DFT results

Task: estimate the PBEsol result for ordered TlAlSe₀.₅S₁.₅ in C2/m.
Answer: mean distance from the Tl site to its 5 nearest neighbours 3.369 Å